S on Si's site with added H near the interface of pseudomorphic Si0.75Ge0.25 on Si(001), in the Si0.75Ge0.25, 3.3 Å away from interface 1
functional: HSE06
remark: one site in one model
net spin polarization N↑ − N↓ in charge state 0: 1 Bohr magnetons
Hirshfeld spin on the main spin-bearing atom, Si, q = 0: 0.08 Bohr magnetons

V_O–2H complex near the GeO2/Ge(001) interface, z = 0.4 Å into amorphous GeO2, with z = 0 at interface 1
functional: HSE06
remark: one site in one model
net spin polarization N↑ − N↓ in charge state +1: 1 Bohr magnetons
Hirshfeld spin on the main spin-bearing atom, Ge, q = +1: 0.45 Bohr magnetons

interstitial C near the Si4O5N2/Si(001) interface, 0.7 Å into the Si from interface 2, bonded to 1 H + 3 Si at charge +2, bonded to 3 Si at charge -2
functional: HSE06
remark: one site in one model; its rebonding leaves an atom further out short of a bond
net spin polarization N↑ − N↓ in charge state -1: 1 Bohr magnetons
d(C–Si), shortest bond of the C atom, q = -1: 1.783 Å
IAO partial charge on C (charge state -1): -1.15 e
Hirshfeld spin on the main spin-bearing atom, Si, q = -1: 0.50 Bohr magnetons

O dangling bond (backed by one Si) with Cl in place of the O near the interface of SiO2 on Si(110), z = 5.8 Å into amorphous SiO2, with z = 0 at interface 1
functional: HSE06
remark: one site in one model
net spin polarization N↑ − N↓ in charge state 0: 0.00 Bohr magnetons
d(Cl–Si), shortest bond of the Cl atom, q = 0: 2.029 Å
IAO partial charge on Cl (charge state 0): -0.29 e

Zr substitutional at the Pt site of freestanding single-layer 1T-PtSe2
functional: HSE06
remark: such sites, shapes and spins missed their lab check
total magnetic moment (spin only) in charge state -1: 1 Bohr magnetons
nearest-neighbour Zr–Se distance in charge state -1: 2.55 Å
Zr Bader charge, charge state -1: 2.05 e

gallium on the arsenic site near the Al2O3/In0.5Ga0.5As(110) interface, d = 3.1 Å from interface 1 on the In0.5Ga0.5As side, upper In0.5Ga0.5As (110) face contacting Al2O3, 2×Ga + 2×In coordination
functional: HSE06
remark: one site in one model
net spin polarization N↑ − N↓ in charge state -2: 0.00 Bohr magnetons
shortest bond length of the Ga atom, to Ga, charge state -2: 2.342 Å
IAO partial charge on Ga (charge state -2): -0.49 e

interstitial C near the polar-face SiO2/4H-SiC interfaces, model 3, interface 2 of a-SiO2 with the carbon face, (000-1), of 4H-SiC, depth 0.6 Å in the SiO2, 1 C + 1 O bonds in the +2 charge state, 1 C + 1 H + 1 O + 1 Si bonds in the -2 charge state
functional: HSE06
remark: one site in one model
net spin polarization N↑ − N↓ in charge state +2: 0.00 Bohr magnetons
d(C–O), shortest bond of the C atom, q = +2: 1.135 Å
IAO partial charge on C (charge state +2): 0.53 e

N dangling bond (backed by three Si) with S in place of the N near the interface of Si3N4 on Si(111), z = 5.1 Å into amorphous Si3N4, with z = 0 at interface 1
functional: HSE06
remark: one site in one model
net spin polarization N↑ − N↓ in charge state 0: 0.00 Bohr magnetons
d(S–Si), shortest bond of the S atom, q = 0: 2.142 Å
IAO partial charge on S (charge state 0): -0.26 e

Ga vacancy near the pseudomorphic Al0.25Ga0.75N/GaN(0001) interface, d = 3.6 Å from interface 1 into GaN, (0001) Ga-face of GaN abutting Al0.25Ga0.75N, NN: 4 N
functional: HSE06
remark: one site in one model
net spin polarization N↑ − N↓ in charge state -2: 1 Bohr magnetons
nearest N–N spacing across the vacancy for q = -2: 3.46 Å
Hirshfeld spin on the main spin-bearing atom, N, q = -2: 0.74 Bohr magnetons

regular O atom (as a self-trapping site) near the interface of amorphous HfO2 on amorphous SiO2, 2-coordinated site (all Hf) in amorphous HfO2, 4.6 Å away from interface 2
functional: HSE06
remark: one site in one model
net spin polarization N↑ − N↓ in charge state 0: 0.00 Bohr magnetons

free-standing single layer of 1T-ZrS2 with one adsorbed antimony atom
functional: HSE06
remark: such sites, shapes and spins missed their lab check
total magnetic moment (spin only) in charge state +2: 1 Bohr magnetons
nearest-neighbour Sb–S distance in charge state +2: 2.46 Å
z(Sb) − z(outer atomic plane), charge state q = +2: 1.75 Å
Sb Bader charge, charge state +2: 1.07 e
total magnetic moment (spin only) in charge state +1: 0.0 Bohr magnetons
nearest-neighbour Sb–S distance in charge state +1: 2.48 Å

added rhodium atom in amorphous SiOₓ at x = 1.75, charge state q = 0, arithmetic mean over cells
functional: r²SCAN
remark: the glass is a bond-switching model
initial-state total magnetic moment for migration: 1 Bohr magnetons
shortest interatomic distance to Rh in the initial state of migration: 2.16 Å
strain energy of the amorphous host at the initial state of the hop: 3.54 eV

W on Ga's site with added H near the interface of amorphous Al2O3 on β-Ga2O3(-201), 0.3 Å into the β-Ga2O3 from interface 1
functional: HSE06
remark: one site in one model; the passivant doesn't stay bonded at the defect
net spin polarization N↑ − N↓ in charge state +2: 2 Bohr magnetons
Hirshfeld spin on the main spin-bearing atom, W, q = +2: 1.51 Bohr magnetons

Ni adatom on free-standing monolayer SnSe (puckered)
functional: HSE06
remark: the same atoms are lower as another defect; such sites, shapes and spins missed their lab check
total magnetic moment (spin only) in charge state -1: 1 Bohr magnetons
nearest-neighbour Ni–Se distance in charge state -1: 2.29 Å
Ni Bader charge, charge state -1: -0.05 e
total magnetic moment (spin only) in charge state -2: 0.0 Bohr magnetons
nearest-neighbour Ni–Se distance in charge state -2: 2.26 Å
z(Ni) − z(outer atomic plane), charge state q = -2: 0.04 Å

As vacancy in the interfacial region of pseudomorphic In0.5Ga0.5As on InP(001), distance into In0.5Ga0.5As from interface 1: 0.8 Å, first coordination shell of 1 Ga and 3 In
functional: HSE06
remark: one site in one model
net spin polarization N↑ − N↓ in charge state -3: 0.00 Bohr magnetons
shortest Ga-In distance across the vacancy in charge state -3: 2.79 Å

gallium dangling bond back-bonded to three N atoms with an S atom added, near the interface of SiO2 on the polar faces of GaN, at a depth of 0.7 Å in GaN, measured from interface 1 between its Ga face (0001) and SiO2
functional: HSE06
remark: one site in one model; the passivant also bonds to other atoms
net spin polarization N↑ − N↓ in charge state 0: 1 Bohr magnetons
d(S–Ga), shortest bond of the S atom, q = 0: 2.349 Å
IAO partial charge on S (charge state 0): 0.04 e
Hirshfeld spin on the main spin-bearing atom, S, q = 0: 0.67 Bohr magnetons

N vacancy with 2 H atoms added near the interface between Si3N4 and the polar faces of GaN, interface 1 between GaN (Ga face, (0001)) and amorphous Si3N4, 5.1 Å into the Si3N4
functional: HSE06
remark: one site in one model; the passivant doesn't stay bonded at the defect
net spin polarization N↑ − N↓ in charge state +1: 0.00 Bohr magnetons

interstitial oxygen close to the interface between Al2O3 and GaN(0001), 0.0 Å into the GaN from interface 2, the N face, (000-1), of GaN against Al2O3, bonded to 3 Ga at charge +2, bonded to 3 Al at charge -2
functional: HSE06
remark: one site in one model; the defect moves or rebonds away from this site; its depth differs with its charge
net spin polarization N↑ − N↓ in charge state +2: 2 Bohr magnetons
d(O–Ga), shortest bond of the O atom, q = +2: 1.914 Å
IAO partial charge on O (charge state +2): -0.73 e
Hirshfeld spin on the main spin-bearing atom, N, q = +2: 0.74 Bohr magnetons

missing O atom with N added, near the boundary of amorphous SiO2 on amorphous InGaZnO4 (model 2), z = 1.3 Å into amorphous InGaZnO4, with z = 0 at interface 2
functional: HSE06
remark: one site in one model
net spin polarization N↑ − N↓ in charge state +5: 0.00 Bohr magnetons
d(N–O), shortest bond of the N atom, q = +5: 1.227 Å
IAO partial charge on N (charge state +5): 0.37 e

O_i point defect near the interface of a-HfO2 on a-Al2O3, amorphous Al2O3 side of interface 2, depth 0.3 Å, bound to 2 Al and 1 Hf in the 0 charge state, 2 Al and 1 Hf in the -2 state
functional: HSE06
remark: one site in one model
net spin polarization N↑ − N↓ in charge state 0: 0.00 Bohr magnetons
d(O–Al), shortest bond of the O atom, q = 0: 1.818 Å
IAO partial charge on O (charge state 0): -0.81 e

lone O atom on monolayer h-BN (free-standing) with an SW (5-7-7-5) defect, TS for traversing the defect, its two faces distinct once relaxed, one named upper by convention
functional: r2SCAN+rVV10
remark: bonds of the sheet break open; the atom heals the defect
total spin moment Ms: 0.00 Bohr magnetons

an O vacancy with added H near the interface of amorphous ZrO2 on amorphous SiO2, 0.3 Å into the amorphous ZrO2 from interface 1
functional: HSE06
remark: one site in one model; the passivant doesn't stay bonded at the defect
net spin polarization N↑ − N↓ in charge state +2: 1 Bohr magnetons
d(H–O), shortest bond of the H atom, q = +2: 0.976 Å
IAO partial charge on H (charge state +2): 0.39 e
Hirshfeld spin on the main spin-bearing atom, Zr, q = +2: 0.38 Bohr magnetons

Si-rich a-SiN:H (13% H) containing one added Ni atom, charge state q = 0, lowest-energy site per supercell, averaged over supercells
functional: r²SCAN
remark: the glass is a bond-switching model
total magnetization: 0.0 Bohr magnetons

one Br atom on free-standing graphene with a 21.8° tilt boundary of pentagons and heptagons, where it lands
functional: rev-vdW-DF2 on r2SCAN+rVV10 geometries
remark: the spin state depends on the k-mesh
total spin moment Ms: 0.90 Bohr magnetons